Simulation summary

formula  symmetry  case  functional  remark  surface formation energy [J/m^2]
tetragonal Ni₈Si  I4/mmm  (301) face  r2SCAN meta-GGA  -  2.08
monoclinic Bi₂TeO₆  P2₁/c  (011) face  r2SCAN meta-GGA  -  0.86
scheelite-type ReAgO₄  -  (211) face  r2SCAN+rVV10  -  0.52
triclinic Zn₂Cu₆Ge  P1̄  (210) face  DFT (PBEsol)  -  1.26
orthorhombic NiTaB₂  Pnma  (100) face, no spin  r2SCAN meta-GGA  -  3.19
ZnIn2Te4  I-4  (100) surface  r2SCAN meta-GGA  -  0.38
Bi2Ga2Al2O9  Pbam  (001) surface  r2SCAN meta-GGA  -  0.92
cubic Ta₄Ba₃O₁₂  Im3̄m  (100) face  r2SCAN meta-GGA  -  1.15
orthorhombic AlTi₂Si₃  Amm2  (113) face  r2SCAN+rVV10  -  1.93
monoclinic ordered SiTe₀.₅Se₀.₅  Pm  (001) face  r2SCAN+rVV10  -  0.25
triclinic Ba₄Ge₂Te₅Se₃  P1  (011̄) face  r2SCAN+rVV10  -  0.31
monoclinic Sn₂Zn₂As₃P  C2  (110) face  r2SCAN+rVV10  may be polar  0.96
tetragonal Ir₃WTi₄  I4/mmm  (114) face  r2SCAN meta-GGA  -  2.49
monoclinic MoBa₃O₆  P2₁/c  (010) face  r2SCAN+U  -  0.66
tetragonal Mo₈ZnO₁₀  I4₁md  (110) face  r2SCAN meta-GGA  -  1.82
RaCa2Y6O12  P-6  (11-20) surface  r2SCAN meta-GGA  -  1.15
trigonal GaPd₃Sc₂  P3̄m1  (112̄0) face  r2SCAN meta-GGA  -  1.25
monoclinic Sb₃Se₂  C2/m  (100) face  r2SCAN+rVV10  -  0.25
Mg3MoN4  Pmn21  (120) surface  r2SCAN+rVV10  -  1.49
monoclinic WCa₃O₆  P2₁/c  (113̄) face  r2SCAN+rVV10  -  1.36
orthorhombic LaGaO3  Pnma  (100) surface  r2SCAN meta-GGA  -  1.31
orthorhombic ordered Cu₂Se₂.₅S₀.₅  Pmmn  (201) face  r2SCAN meta-GGA  -  0.32
orthorhombic Ta₂TmN₄  Cmcm  (023) face  r2SCAN meta-GGA  -  1.88
ZnInAlO4  Cmcm  (130) surface  r2SCAN meta-GGA  -  1.35
tetragonal ordered Mg₀.₂Hg₀.₈Te  I4̄m2  (100) face  r2SCAN meta-GGA  -  0.20
Y4NiS3  P2/c  (10-1) surface, no spin  r2SCAN meta-GGA  -  0.84
triclinic Nb₂Ba₂O₇  P1̄  (010) face  r2SCAN meta-GGA  -  0.37
LaGaTe2  P21/m  (012) surface  r2SCAN meta-GGA  -  0.43
tetragonal In₄Au₃K  P4/mmm  (103) face  r2SCAN+rVV10  -  0.74
cubic Be₁₅Cu₈Ta₆  Fm3̄m  (110) face  r2SCAN meta-GGA  -  2.85
tetragonal AlPO₄  I4̄  (211) face  r2SCAN meta-GGA  may be polar  1.20
orthorhombic GeO₂  Fdd2  (100) face  r2SCAN meta-GGA  -  0.85